Task: estimate the DFT (r2SCAN) result for In3Al2PSb4 (space group C2) (-1.5% biaxial strain in the (001) plane).
Answer: CBM effective mass 0.07 m_0

Task: estimate the HSEsol result for C₂₈H₁₂F₄N₄O₂S₂ (space group P-1) (at 3 GPa) (remark: doubtful).
Answer: CBM effective mass 1.39 m_0